Relaxed structures from a DFT study of interstitial F at the C core of the basal 90° Shockley partial in SiC (P63mc)

They can include metastable forms and reference structures, such as a clean host or a free molecule. Learned potentials proposed many of the starting structures, and made any amorphous part.

The defect in the dipole's cell (C448FSi448, charge -1), relaxed in r2SCAN:
897
Lattice="19.5527 -20.1928 -1.5565 17.7566 20.1928 1.5522 0 0 12.3107" pbc="T T T"
C 8.884 -5.512 -0.066
C 17.576 -17.965 -0.015
Si 19.368 -17.343 -0.01
C 19.453 -15.449 -0.011
Si 15.939 -14.796 -0.012
Si 21.243 -14.824 -0.011
C 15.969 -12.906 -0.012
C 21.282 -12.921 -0.013
Si 14.205 -12.275 -0.012
Si 19.512 -12.288 -0.012
Si 24.851 -12.307 -0.017
C 14.204 -10.403 -0.013
C 19.52 -10.396 -0.012
C 24.863 -10.394 -0.013
Si 12.428 -9.791 -0.015
Si 17.742 -9.766 -0.011
Si 23.082 -9.755 -0.012
Si 28.432 -9.759 -0.014
C 12.411 -7.919 -0.021
C 17.72 -7.874 -0.011
C 23.075 -7.843 -0.009
C 28.441 -7.828 -0.008
Si 8.88 -7.356 -0.037
Si 14.17 -7.284 -0.013
Si 19.488 -7.241 -0.01
Si 24.857 -7.197 -0.008
Si 30.234 -7.205 -0.016
C 14.13 -5.41 -0.009
C 19.436 -5.351 -0.008
C 24.828 -5.285 -0.003
C 30.259 -5.287 -0.021
Si 10.639 -4.896 -0.018
Si 5.408 -4.812 -0.025
Si 15.873 -4.748 -0.007
Si 21.2 -4.706 -0.009
Si 32.08 -4.689 -0.012
Si 26.618 -4.618 0.031
C 10.645 -3.076 -0.002
C 5.487 -2.929 -0.023
C 15.777 -2.859 0.001
C 21.087 -2.811 -0.011
C 32.161 -2.783 -0.017
Si 13.99 -2.253 0.002
Si 3.79 -2.237 0.007
Si 19.266 -2.198 -0.006
Si 24.641 -2.116 0.012
Si 30.374 -2.108 -0.029
C 13.806 -0.365 0.035
C 19.06 -0.313 -0.002
C 36.007 -0.304 -0.006
C 26.563 -2.683 0.091
C 4.051 -0.346 0.069
Si 5.943 0.242 0.108
Si 12.011 0.22 0.1
Si 27.169 0.537 0.371
Si 9.406 0.201 1.191
C 8.069 -3.03 1.357
Si 25.079 0.534 1.404
C 8.961 2.102 1.419
C 20.226 -17.98 1.532
Si 22.036 -17.363 1.536
C 22.116 -15.465 1.53
C 16.805 -15.433 1.526
Si 23.918 -14.851 1.523
Si 18.584 -14.809 1.527
C 13.325 -12.884 1.527
C 18.622 -12.913 1.526
C 23.951 -12.937 1.523
Si 16.856 -12.282 1.526
Si 22.177 -12.295 1.526
C 11.548 -10.413 1.525
C 16.859 -10.399 1.526
C 22.189 -10.393 1.527
C 27.539 -10.404 1.524
Si 9.771 -9.809 1.522
Si 15.083 -9.777 1.526
Si 20.407 -9.762 1.528
Si 25.759 -9.753 1.526
C 9.764 -7.947 1.509
C 15.063 -7.896 1.525
C 20.39 -7.862 1.529
C 25.761 -7.83 1.53
Si 11.529 -7.328 1.525
Si 16.823 -7.256 1.528
Si 22.166 -7.225 1.53
Si 27.548 -7.187 1.535
C 6.255 -5.459 1.512
C 11.509 -5.471 1.53
C 16.773 -5.372 1.531
C 22.118 -5.331 1.531
C 27.556 -5.266 1.547
Si 8.028 -4.876 1.453
Si 13.239 -4.787 1.528
Si 18.526 -4.726 1.531
Si 23.891 -4.676 1.534
Si 29.383 -4.655 1.532
C 2.885 -2.873 1.538
C 13.167 -2.897 1.54
C 18.415 -2.834 1.534
C 23.776 -2.781 1.536
C 29.453 -2.758 1.533
Si 6.372 -2.357 1.519
Si 11.391 -2.311 1.524
Si 16.611 -2.216 1.541
Si 21.939 -2.175 1.533
Si 33.115 -2.173 1.526
C 1.34 -0.318 1.55
C 21.696 -0.293 1.53
C 33.357 -0.281 1.5
Si 19.896 0.328 1.54
Si 35.159 0.336 1.523
Si 29.925 0.394 1.524
C 19.728 2.22 1.543
Si 5.175 2.795 1.547
Si 10.749 2.755 1.519
Si 16.154 2.821 1.547
Si 21.47 2.864 1.54
Si 31.857 2.893 1.543
C 5.245 4.701 1.539
C 10.686 4.664 1.535
C 16.069 4.713 1.543
C 21.397 4.748 1.545
C 31.92 4.779 1.542
Si 7.053 5.319 1.517
Si 12.468 5.315 1.541
Si 17.838 5.354 1.543
Si 28.426 5.457 1.547
C 7.074 7.241 1.533
C 12.443 7.229 1.542
C 17.798 7.25 1.543
C 23.118 7.281 1.546
C 28.425 7.32 1.542
Si 10.653 7.856 1.54
Si 16.012 7.869 1.543
Si 21.341 7.886 1.544
Si 26.65 7.914 1.547
C 10.657 9.776 1.543
C 16.006 9.765 1.544
C 21.328 9.763 1.541
C 26.643 9.773 1.537
Si 14.229 10.403 1.544
Si 19.557 10.395 1.543
Si 24.866 10.381 1.538
C 24.863 12.245 1.533
C 14.25 12.31 1.547
C 19.57 12.285 1.543
Si 16.039 12.93 1.546
Si 21.347 12.898 1.54
C 16.094 14.824 1.548
C 21.387 14.778 1.54
Si 17.89 15.449 1.548
Si 27.66 -2.093 1.607
C 11.156 -0.421 1.612
C 16.403 -0.331 1.561
Si 3.151 0.301 1.564
Si 14.581 0.285 1.586
C 3.345 2.194 1.552
C 14.386 2.179 1.553
C 30.082 2.288 1.558
C 24.911 2.385 1.551
Si 26.662 2.99 1.602
C 26.665 4.845 1.573
Si 23.147 5.402 1.551
C 18.001 17.345 1.553
Si 16.254 17.994 1.551
C 28.155 -0.239 1.737
C 6.742 -0.522 1.752
C 8.273 -0.525 2.466
Si 8.805 -2.356 2.901
Si 8.882 -7.341 3.043
C 8.876 -5.484 3.016
Si 10.616 -4.833 3.047
Si 24.682 -2.12 3.044
C 24.412 -0.238 3.001
C 30.818 -0.249 3.014
Si 22.555 0.359 3.049
Si 7.942 2.718 2.974
C 7.951 4.647 3.031
C 17.571 -17.965 3.065
Si 19.364 -17.342 3.069
C 19.45 -15.448 3.067
Si 15.949 -14.783 3.066
Si 21.24 -14.823 3.066
C 15.976 -12.898 3.066
C 21.28 -12.92 3.065
Si 14.208 -12.278 3.067
Si 19.51 -12.288 3.066
Si 24.854 -12.311 3.059
C 14.206 -10.407 3.066
C 19.519 -10.396 3.067
C 24.866 -10.397 3.065
Si 12.431 -9.796 3.063
Si 17.741 -9.767 3.066
Si 23.084 -9.756 3.066
Si 28.432 -9.758 3.066
C 12.418 -7.931 3.059
C 17.719 -7.875 3.067
C 23.075 -7.844 3.068
C 28.441 -7.828 3.075
Si 14.172 -7.284 3.062
Si 19.488 -7.242 3.068
Si 24.858 -7.199 3.069
Si 30.234 -7.205 3.076
C 14.133 -5.408 3.063
C 19.435 -5.353 3.071
C 24.831 -5.288 3.069
C 30.261 -5.287 3.084
Si 5.408 -4.819 3.06
Si 15.872 -4.746 3.07
Si 21.198 -4.708 3.07
Si 32.087 -4.697 3.074
Si 26.621 -4.62 3.076
C 5.492 -2.943 3.066
C 10.572 -2.942 3.055
C 15.772 -2.854 3.077
C 21.082 -2.816 3.071
C 32.181 -2.802 3.078
C 26.571 -2.688 3.079
Si 3.783 -2.249 3.076
Si 13.978 -2.246 3.084
Si 19.264 -2.199 3.074
Si 30.411 -2.112 3.069
C 3.968 -0.351 3.107
C 13.707 -0.365 3.14
C 19.053 -0.316 3.073
C 35.996 -0.302 3.073
Si 5.766 0.238 3.141
Si 0.5 0.32 3.091
Si 17.253 0.311 3.086
Si 32.562 0.36 3.051
C 6.064 2.131 3.068
C 11.663 2.121 3.091
C 17.074 2.205 3.083
C 22.356 2.246 3.081
C 32.708 2.255 3.076
C 27.526 2.376 3.148
Si 13.452 2.78 3.092
Si 18.826 2.843 3.079
Si 24.071 2.928 3.101
Si 34.484 2.87 3.076
Si 29.276 2.998 3.092
C 13.377 4.682 3.082
C 18.742 4.73 3.081
C 24.031 4.799 3.1
C 29.3 4.85 3.082
Si 9.757 5.279 3.069
Si 15.156 5.334 3.083
Si 20.5 5.373 3.082
Si 25.782 5.444 3.106
Si 31.07 5.435 3.081
C 9.756 7.212 3.077
C 15.122 7.239 3.082
C 20.463 7.261 3.082
C 25.769 7.309 3.09
Si 7.977 7.867 3.073
Si 13.332 7.86 3.083
Si 18.683 7.877 3.082
Si 23.993 7.902 3.085
Si 29.31 7.918 3.081
C 13.331 9.768 3.084
C 18.671 9.764 3.081
C 23.982 9.767 3.078
Si 11.552 10.42 3.082
Si 16.898 10.399 3.082
Si 22.21 10.389 3.08
C 11.568 12.345 3.085
C 16.917 12.297 3.084
C 22.215 12.268 3.078
Si 18.699 12.917 3.083
Si 23.989 12.867 3.071
Si 13.365 12.952 3.084
C 18.751 14.807 3.085
C 13.41 14.852 3.085
Si 20.538 15.427 3.082
Si 15.22 15.467 3.086
C 15.325 17.365 3.087
Si 18.909 17.979 3.092
Si 11.819 0.218 3.195
Si 27.875 0.564 3.443
Si 8.339 0.21 4.29
C 8.053 -3.011 4.491
Si 29.969 0.54 4.472
C 8.792 2.083 4.504
C 20.226 -17.979 4.606
Si 22.035 -17.362 4.61
C 22.117 -15.464 4.603
C 16.803 -15.435 4.605
Si 23.919 -14.851 4.598
Si 18.583 -14.81 4.607
C 13.322 -12.891 4.606
C 18.622 -12.914 4.606
C 23.951 -12.937 4.598
Si 16.856 -12.282 4.606
Si 22.178 -12.296 4.603
C 11.549 -10.413 4.602
C 16.859 -10.399 4.606
C 22.19 -10.394 4.605
C 27.538 -10.406 4.601
Si 9.772 -9.81 4.597
Si 15.083 -9.775 4.604
Si 20.408 -9.761 4.605
Si 25.76 -9.753 4.604
C 9.765 -7.949 4.581
C 15.062 -7.893 4.603
C 20.392 -7.86 4.607
C 25.76 -7.828 4.608
Si 11.527 -7.324 4.588
Si 16.822 -7.256 4.606
Si 22.169 -7.223 4.607
Si 27.543 -7.178 4.614
C 6.255 -5.469 4.592
C 11.507 -5.463 4.58
C 16.772 -5.372 4.608
C 22.125 -5.325 4.608
C 27.533 -5.242 4.626
Si 8.019 -4.869 4.553
Si 13.246 -4.798 4.602
Si 18.525 -4.726 4.609
Si 23.903 -4.669 4.607
Si 29.338 -4.604 4.609
C 2.882 -2.869 4.614
C 13.182 -2.92 4.612
C 18.413 -2.835 4.612
C 23.81 -2.766 4.599
C 29.336 -2.63 4.605
Si 11.412 -2.364 4.623
Si 6.373 -2.303 4.603
Si 16.612 -2.217 4.616
Si 21.95 -2.173 4.603
Si 33.126 -2.174 4.608
C 1.351 -0.318 4.637
C 16.415 -0.331 4.622
C 21.697 -0.294 4.58
C 33.358 -0.282 4.606
Si 14.603 0.286 4.639
Si 19.895 0.327 4.602
Si 35.157 0.337 4.616
Si 25.119 0.386 4.6
C 3.362 2.188 4.633
C 14.402 2.18 4.623
C 19.723 2.22 4.617
C 24.958 2.284 4.633
C 30.14 2.39 4.621
Si 10.684 2.68 4.606
Si 5.201 2.779 4.629
Si 16.162 2.823 4.622
Si 21.463 2.864 4.617
Si 31.891 2.936 4.617
C 10.654 4.621 4.614
C 5.253 4.689 4.616
C 16.074 4.714 4.62
C 21.394 4.75 4.621
C 26.663 4.832 4.649
C 31.94 4.808 4.618
Si 7.063 5.296 4.591
Si 12.451 5.294 4.619
Si 17.84 5.355 4.62
Si 23.14 5.415 4.627
Si 28.426 5.446 4.631
C 7.078 7.226 4.606
C 12.435 7.217 4.619
C 17.8 7.251 4.62
C 23.114 7.288 4.623
C 28.426 7.314 4.622
Si 10.651 7.855 4.617
Si 16.013 7.869 4.62
Si 21.339 7.889 4.621
Si 26.651 7.913 4.625
C 10.657 9.776 4.62
C 16.007 9.766 4.621
C 21.326 9.765 4.619
C 26.643 9.771 4.615
Si 14.229 10.405 4.621
Si 19.556 10.395 4.62
Si 24.868 10.383 4.615
C 14.25 12.313 4.623
C 19.569 12.285 4.621
C 24.866 12.25 4.609
Si 16.039 12.93 4.622
Si 21.345 12.897 4.618
C 16.093 14.825 4.624
C 21.386 14.776 4.619
Si 17.89 15.45 4.624
C 17.998 17.348 4.629
Si 16.25 17.994 4.628
Si 27.379 -2.064 4.674
C 6.587 -0.407 4.683
Si 3.172 0.296 4.662
Si 26.668 2.972 4.675
C 11.031 -0.534 4.821
C 26.894 -0.233 4.799
C 9.487 -0.556 5.498
Si 8.973 -2.382 5.965
C 17.576 -17.966 6.141
Si 19.369 -17.343 6.146
C 19.453 -15.45 6.145
Si 15.938 -14.796 6.144
Si 21.243 -14.825 6.144
C 15.969 -12.906 6.144
C 21.282 -12.921 6.143
Si 14.205 -12.275 6.143
Si 19.512 -12.289 6.143
Si 24.852 -12.309 6.136
C 14.204 -10.403 6.142
C 19.52 -10.396 6.144
C 24.864 -10.396 6.142
Si 12.428 -9.791 6.141
Si 17.742 -9.766 6.144
Si 23.083 -9.755 6.144
Si 28.432 -9.759 6.141
C 12.411 -7.918 6.136
C 17.72 -7.874 6.144
C 23.075 -7.844 6.146
C 28.441 -7.829 6.147
Si 8.882 -7.355 6.117
Si 14.17 -7.283 6.142
Si 19.489 -7.241 6.146
Si 24.857 -7.198 6.147
Si 30.234 -7.205 6.139
C 8.888 -5.511 6.088
C 14.13 -5.409 6.145
C 19.436 -5.352 6.147
C 30.259 -5.287 6.134
Si 10.642 -4.888 6.133
Si 5.402 -4.822 6.126
Si 15.873 -4.748 6.148
Si 21.2 -4.706 6.146
Si 32.08 -4.689 6.143
C 10.65 -3.062 6.141
C 5.473 -2.944 6.12
C 21.087 -2.811 6.144
C 32.161 -2.783 6.138
Si 19.266 -2.198 6.15
Si 30.374 -2.108 6.126
C 24.235 -0.262 6.104
C 36.007 -0.304 6.148
C 30.64 -0.216 6.079
Si 22.49 0.35 6.13
Si 32.495 0.371 6.124
C 11.695 2.118 6.142
Si 7.954 2.723 6.095
C 7.954 4.651 6.127
Si 9.759 5.282 6.149
Si 7.977 7.864 6.148
Si 23.99 12.862 6.149
C 24.829 -5.285 6.152
Si 26.618 -4.618 6.187
C 15.777 -2.859 6.155
C 26.563 -2.683 6.247
Si 13.989 -2.254 6.159
Si 3.781 -2.242 6.158
Si 24.641 -2.116 6.168
C 13.8 -0.368 6.176
C 4.037 -0.35 6.217
C 19.061 -0.313 6.152
Si 12.001 0.216 6.212
Si 0.497 0.321 6.166
Si 17.244 0.31 6.167
C 6.092 2.136 6.182
C 17.073 2.204 6.162
C 22.347 2.245 6.152
C 32.697 2.256 6.155
C 27.514 2.353 6.227
Si 13.466 2.79 6.156
Si 18.826 2.84 6.159
Si 24.065 2.933 6.155
Si 29.268 2.946 6.175
Si 34.48 2.867 6.157
C 13.384 4.689 6.158
C 18.743 4.728 6.159
C 24.028 4.801 6.159
C 29.293 4.819 6.168
Si 15.16 5.337 6.158
Si 20.501 5.371 6.16
Si 25.782 5.441 6.18
Si 31.063 5.424 6.159
C 9.758 7.214 6.154
C 15.124 7.241 6.159
C 20.464 7.26 6.16
C 25.769 7.307 6.166
Si 13.334 7.86 6.157
Si 18.683 7.877 6.16
Si 23.993 7.901 6.162
Si 29.31 7.919 6.159
C 13.334 9.767 6.158
C 18.671 9.764 6.159
C 23.982 9.767 6.156
Si 11.555 10.415 6.159
Si 16.897 10.399 6.16
Si 22.21 10.388 6.157
C 11.573 12.334 6.163
C 16.917 12.298 6.161
C 22.215 12.266 6.156
Si 13.368 12.949 6.164
Si 18.698 12.917 6.16
C 13.416 14.849 6.167
C 18.75 14.807 6.162
Si 20.536 15.428 6.16
Si 15.223 15.466 6.165
C 15.332 17.364 6.168
Si 18.908 17.979 6.171
Si 5.911 0.232 6.271
Si 27.169 0.537 6.526
Si 9.406 0.192 7.373
C 8.055 -3.037 7.503
Si 8.025 -4.88 7.606
Si 25.079 0.534 7.559
C 8.966 2.111 7.56
C 20.228 -17.981 7.687
C 22.118 -15.466 7.684
C 16.805 -15.433 7.682
Si 23.921 -14.853 7.678
Si 18.584 -14.809 7.682
C 13.325 -12.884 7.683
C 18.622 -12.913 7.682
C 23.952 -12.938 7.677
Si 16.856 -12.282 7.681
Si 22.179 -12.296 7.681
C 11.548 -10.413 7.68
C 16.859 -10.399 7.681
C 22.19 -10.394 7.682
C 27.539 -10.404 7.679
Si 9.772 -9.808 7.678
Si 15.083 -9.777 7.681
Si 20.408 -9.762 7.683
Si 25.759 -9.753 7.681
C 9.764 -7.946 7.665
C 15.063 -7.896 7.679
C 20.39 -7.862 7.685
C 25.761 -7.83 7.685
Si 11.527 -7.323 7.68
Si 16.823 -7.257 7.683
Si 22.166 -7.225 7.685
Si 27.548 -7.187 7.69
C 6.251 -5.463 7.667
C 11.507 -5.464 7.684
C 16.773 -5.373 7.686
C 22.118 -5.331 7.687
C 27.556 -5.267 7.702
Si 13.242 -4.788 7.684
Si 18.525 -4.726 7.687
Si 23.891 -4.676 7.689
Si 29.383 -4.655 7.688
C 2.883 -2.874 7.693
C 13.174 -2.906 7.696
C 18.415 -2.834 7.689
C 23.776 -2.781 7.691
C 29.453 -2.758 7.688
Si 6.346 -2.38 7.664
Si 11.403 -2.312 7.674
Si 16.61 -2.216 7.697
Si 21.938 -2.175 7.688
Si 33.116 -2.173 7.681
C 11.195 -0.454 7.704
C 1.338 -0.319 7.705
C 16.399 -0.331 7.711
C 21.695 -0.293 7.686
C 33.358 -0.281 7.655
Si 3.149 0.298 7.722
Si 14.568 0.282 7.745
Si 19.894 0.327 7.696
Si 35.16 0.336 7.678
Si 29.925 0.394 7.679
C 3.348 2.192 7.704
C 14.392 2.18 7.704
C 19.727 2.22 7.697
C 30.082 2.288 7.713
C 24.911 2.385 7.707
Si 5.181 2.792 7.698
Si 10.763 2.757 7.68
Si 16.156 2.82 7.7
Si 21.469 2.864 7.695
Si 31.857 2.893 7.698
C 5.247 4.698 7.691
C 10.691 4.667 7.689
C 16.071 4.714 7.698
C 21.397 4.748 7.7
C 26.665 4.845 7.728
C 31.92 4.779 7.698
Si 7.056 5.311 7.665
Si 12.472 5.318 7.698
Si 17.839 5.355 7.698
Si 23.147 5.402 7.706
Si 28.426 5.457 7.703
C 7.075 7.236 7.683
C 12.445 7.232 7.697
C 17.799 7.251 7.698
C 23.118 7.281 7.702
C 28.425 7.32 7.697
Si 10.654 7.856 7.694
Si 16.014 7.871 7.698
Si 21.341 7.886 7.699
Si 26.65 7.914 7.702
C 10.658 9.776 7.698
C 16.007 9.766 7.698
C 21.328 9.763 7.697
C 26.643 9.774 7.692
Si 14.229 10.403 7.699
Si 19.556 10.394 7.698
Si 24.866 10.381 7.694
C 24.864 12.246 7.688
C 14.25 12.31 7.702
C 19.569 12.284 7.698
Si 16.039 12.929 7.701
Si 21.344 12.895 7.695
C 16.093 14.824 7.703
C 21.383 14.774 7.695
Si 17.89 15.449 7.703
C 18.001 17.345 7.708
Si 16.254 17.994 7.706
Si 27.66 -2.093 7.763
Si 26.662 2.99 7.757
C 6.674 -0.555 7.875
C 28.155 -0.24 7.893
C 8.135 -0.531 8.536
Si 8.781 -2.345 9.046
Si 7.932 2.727 9.14
C 17.572 -17.965 9.22
Si 19.365 -17.342 9.224
C 19.451 -15.448 9.222
Si 15.949 -14.782 9.221
Si 21.241 -14.824 9.221
C 15.976 -12.898 9.222
C 21.281 -12.92 9.22
Si 14.208 -12.277 9.223
Si 19.511 -12.288 9.221
Si 24.854 -12.31 9.214
C 14.206 -10.406 9.221
C 19.519 -10.396 9.222
C 24.865 -10.396 9.22
Si 12.431 -9.795 9.218
Si 17.741 -9.767 9.222
Si 23.083 -9.756 9.221
Si 28.432 -9.758 9.221
C 12.417 -7.929 9.213
C 17.719 -7.875 9.222
C 23.075 -7.844 9.223
C 28.441 -7.828 9.23
Si 8.881 -7.339 9.198
Si 14.172 -7.285 9.217
Si 19.487 -7.242 9.223
Si 24.857 -7.199 9.224
Si 30.234 -7.205 9.231
C 8.875 -5.482 9.171
C 14.134 -5.413 9.218
C 19.434 -5.353 9.226
C 24.831 -5.288 9.225
C 30.261 -5.288 9.239
Si 5.406 -4.822 9.219
Si 10.611 -4.821 9.202
Si 15.873 -4.746 9.225
Si 21.198 -4.708 9.225
Si 32.087 -4.697 9.229
Si 26.621 -4.62 9.231
C 5.489 -2.95 9.226
C 10.566 -2.925 9.21
C 15.773 -2.856 9.232
C 21.081 -2.816 9.226
C 32.181 -2.802 9.233
C 26.571 -2.688 9.234
Si 3.783 -2.249 9.234
Si 13.979 -2.24 9.24
Si 19.263 -2.199 9.229
Si 24.682 -2.12 9.2
Si 30.412 -2.112 9.225
C 19.05 -0.316 9.228
C 35.997 -0.303 9.229
C 24.411 -0.238 9.156
C 30.818 -0.249 9.169
Si 0.502 0.32 9.248
Si 17.247 0.309 9.241
Si 22.554 0.359 9.205
Si 32.562 0.36 9.207
C 6.059 2.129 9.219
C 17.074 2.204 9.238
C 22.355 2.246 9.237
C 32.709 2.255 9.231
Si 2.486 2.828 9.247
Si 13.469 2.796 9.247
Si 18.825 2.842 9.235
Si 34.484 2.87 9.231
Si 29.276 2.998 9.248
C 7.951 4.657 9.182
C 13.39 4.698 9.238
C 18.743 4.73 9.236
C 29.3 4.85 9.237
Si 9.759 5.283 9.223
Si 15.162 5.342 9.239
Si 20.5 5.372 9.238
Si 31.07 5.436 9.236
C 9.758 7.215 9.232
C 15.126 7.245 9.238
C 20.463 7.261 9.237
C 25.769 7.309 9.245
Si 7.977 7.865 9.226
Si 13.334 7.863 9.238
Si 18.683 7.877 9.237
Si 23.993 7.902 9.24
Si 29.31 7.918 9.237
C 13.332 9.771 9.239
C 18.671 9.764 9.237
C 23.982 9.767 9.234
Si 11.553 10.421 9.237
Si 16.898 10.399 9.238
Si 22.21 10.388 9.235
C 11.568 12.346 9.241
C 16.917 12.297 9.239
C 22.214 12.266 9.234
Si 18.698 12.917 9.238
Si 23.988 12.866 9.227
Si 13.366 12.952 9.239
C 18.75 14.806 9.24
C 13.41 14.852 9.24
Si 20.537 15.425 9.237
Si 15.221 15.467 9.241
C 15.326 17.365 9.243
Si 18.909 17.978 9.248
C 3.962 -0.352 9.267
C 13.707 -0.369 9.291
Si 5.766 0.229 9.302
C 11.713 2.158 9.252
C 27.526 2.376 9.303
Si 24.071 2.928 9.256
C 24.031 4.799 9.256
Si 25.782 5.443 9.262
Si 11.759 0.22 9.361
F 9.924 0.582 9.425
Si 27.875 0.564 9.599
Si 8.4 0.238 10.376
C 8.053 -3.01 10.647
Si 29.969 0.54 10.627
C 9.764 -7.948 10.737
Si 11.526 -7.321 10.742
C 11.505 -5.46 10.734
Si 8.018 -4.866 10.708
C 21.695 -0.294 10.735
C 8.739 2.154 10.71
Si 7.064 5.3 10.748
C 20.226 -17.979 10.762
Si 22.035 -17.361 10.765
C 22.117 -15.464 10.759
C 16.803 -15.435 10.761
Si 23.92 -14.85 10.753
Si 18.583 -14.81 10.761
C 13.322 -12.891 10.761
C 18.622 -12.914 10.761
C 23.952 -12.936 10.754
Si 16.856 -12.282 10.761
Si 22.178 -12.296 10.758
C 11.549 -10.413 10.757
C 16.859 -10.399 10.761
C 22.19 -10.394 10.76
C 27.537 -10.405 10.756
Si 9.772 -9.809 10.752
Si 15.083 -9.775 10.76
Si 20.408 -9.761 10.761
Si 25.759 -9.752 10.759
C 15.062 -7.893 10.759
C 20.392 -7.86 10.762
C 25.76 -7.828 10.764
Si 16.822 -7.256 10.761
Si 22.168 -7.222 10.762
Si 27.543 -7.177 10.769
C 6.255 -5.467 10.75
C 16.772 -5.373 10.764
C 22.125 -5.325 10.764
C 27.533 -5.242 10.781
Si 13.249 -4.802 10.757
Si 18.525 -4.726 10.765
Si 23.902 -4.669 10.762
Si 29.338 -4.604 10.764
C 2.886 -2.868 10.775
C 13.191 -2.93 10.768
C 18.413 -2.835 10.768
C 23.81 -2.766 10.754
C 29.336 -2.63 10.76
Si 11.425 -2.384 10.796
Si 6.377 -2.289 10.76
Si 16.611 -2.216 10.771
Si 21.949 -2.173 10.758
Si 33.126 -2.174 10.763
Si 27.379 -2.064 10.829
C 6.607 -0.404 10.838
C 1.353 -0.318 10.796
C 16.412 -0.331 10.78
C 33.358 -0.282 10.761
Si 3.177 0.296 10.822
Si 14.592 0.285 10.788
Si 19.893 0.327 10.757
Si 35.157 0.337 10.772
Si 25.119 0.386 10.755
C 3.362 2.188 10.79
C 14.407 2.183 10.782
C 19.722 2.219 10.772
C 24.958 2.284 10.788
C 30.14 2.39 10.776
Si 10.678 2.705 10.761
Si 5.201 2.777 10.782
Si 16.163 2.823 10.779
Si 21.462 2.864 10.773
Si 31.891 2.936 10.772
Si 26.668 2.972 10.831
C 10.658 4.64 10.773
C 5.255 4.688 10.771
C 16.076 4.716 10.776
C 21.394 4.75 10.776
C 26.663 4.832 10.804
C 31.94 4.808 10.773
Si 12.455 5.302 10.773
Si 17.841 5.356 10.776
Si 23.14 5.415 10.782
Si 28.425 5.447 10.786
C 7.078 7.229 10.762
C 12.438 7.223 10.775
C 17.801 7.252 10.776
C 23.114 7.288 10.779
C 28.425 7.314 10.778
Si 10.652 7.857 10.772
Si 16.015 7.872 10.776
Si 21.339 7.889 10.777
Si 26.651 7.913 10.781
C 10.657 9.777 10.775
C 16.007 9.767 10.777
C 21.326 9.765 10.774
C 26.643 9.772 10.77
Si 14.229 10.406 10.777
Si 19.556 10.395 10.776
Si 24.867 10.383 10.771
C 14.25 12.313 10.778
C 19.569 12.284 10.776
C 24.865 12.251 10.765
Si 16.039 12.93 10.778
Si 21.344 12.896 10.774
C 16.093 14.825 10.78
C 21.384 14.774 10.774
Si 17.89 15.45 10.78
C 18 17.348 10.786
Si 16.251 17.994 10.784
C 26.894 -0.233 10.954
C 11.101 -0.594 11.07
C 9.505 -0.562 11.67
Si 8.976 -2.379 12.117
C 30.64 -0.216 12.234
C 24.234 -0.262 12.259
Si 0.496 0.322 12.322
Si 17.243 0.31 12.321
Si 22.49 0.35 12.285
Si 32.495 0.371 12.279
C 6.083 2.145 12.346
C 11.689 2.12 12.306
C 17.073 2.204 12.32
C 22.347 2.245 12.307
C 32.697 2.256 12.31
Si 7.929 2.75 12.265
Si 13.463 2.792 12.309
Si 18.826 2.84 12.315
Si 24.065 2.933 12.31
Si 29.268 2.946 12.33
Si 34.48 2.867 12.312
C 7.949 4.671 12.298
C 13.383 4.69 12.313
C 18.743 4.728 12.316
C 24.028 4.801 12.314
C 29.293 4.819 12.323
Si 9.756 5.29 12.306
Si 15.16 5.338 12.313
Si 20.501 5.371 12.316
Si 25.782 5.441 12.336
Si 31.063 5.424 12.314
C 9.757 7.22 12.311
C 15.124 7.242 12.314
C 20.463 7.26 12.316
C 25.769 7.307 12.322
Si 7.976 7.867 12.305
Si 13.334 7.861 12.313
Si 18.683 7.877 12.316
Si 23.993 7.901 12.317
Si 29.31 7.919 12.314
C 13.334 9.768 12.315
C 18.671 9.764 12.315
C 23.982 9.767 12.311
Si 11.555 10.416 12.315
Si 16.898 10.399 12.316
Si 22.21 10.389 12.313
C 11.573 12.334 12.319
C 16.917 12.298 12.317
C 22.215 12.267 12.311
Si 13.368 12.949 12.319
Si 18.698 12.918 12.316
Si 23.99 12.864 12.306
C 13.416 14.849 12.322
C 18.751 14.807 12.318
Si 20.538 15.429 12.316
Si 15.224 15.466 12.32
C 15.332 17.364 12.323
Si 18.911 17.979 12.328
C 27.515 2.353 12.382
